compound  case  theory  remark  C_Q(¹⁷O) [MHz]  EFG asymmetry parameter η
a-InGaZnO₄ cooled at a rate of 3 × 10¹² K/s  O atom (bonded to 2 In and 1 Ga; 2.02 Å from the defect) at interstitial H (charge +1; as a hydroxyl; nearest metals Zn at 2.6 Å, Ga at 2.6 Å, Zn at 2.7 Å, In at 2.8 Å and In at 3.2 Å)  r2SCAN  such values missed their lab check; a learned potential made the glass; includes a lasting rearrangement of the glass  4.44  0.70